At the PBEsol level, Cd2Hg (I4/mmm) shows a lattice constant a of 3.888 Å and a lattice constant c of 8.627 Å. As measured, Cd2Hg (I4/mmm) has a = 3.965, c = 8.607 Å (MoSi2 type).